VGa in Cmcm, +0.75% biaxial strain in the (001) plane / r²SCAN (remark: without LO-TO splitting) / maximum zone-center phonon frequency (no LO-TO splitting) 313 1/cm
Pt2SiGe in Pmc21 / GGA-PBEsol / atomic volume 15.6 Å³ per atom
Cd2SnPbGe2P2As2 in P1, biaxially strained by +1.6% in the (100) plane / r2SCAN-L / D(E) averaged from about 0.2 eV below to about 0.2 eV above E_F 0.084 states/eV per atom
W2MoGeC4 in P3m1, biaxially strained by -0.5% in the (11-20) plane / r2SCAN+rVV10 / atomic volume 12.4 Å³ per atom